First-principles data

When LiAu2Cl3 in C2221 is calculated with hybrid DFT (HSE06), the calculated bandgap energy is 3.35 eV.